First-principles data

At the DD-PBE0 on HSE06 geometries level, Si on Hf's site next to Sr on Hf's site in monoclinic HfO2 (P21/c) (charge -1, spin 1/2, about C1 symmetry, nucleus: Hf with 7 O at 1.99 to 2.27 Å, 2.16 Å from the atom with the most spin) (remark: this charge is never the stable one) shows an integrated spin magnetization in the atom's Voronoi volume of -0.013 electrons. According to DD-PBE0 on HSE06 geometries, B on Si's site next to vanadium (V, which isn't a vacancy) on Si's site in 4H-SiC (P63mc) (4H polytype, charge -1, spin 1/2, on the hexagonal site of Si and the quasi-cubic site of Si, about C1 symmetry, nucleus: Si with 4 C at 1.87 to 1.90 Å, 3.2 Å from the atom with the most spin) has an integrated spin magnetization in the atom's Voronoi volume of 0.009 electrons.